DFT results

DFT-r2SCAN gives the (111) surface of Zr3Ni2 (Cmmm) (no spin) a surface energy of 1.70 J/m2.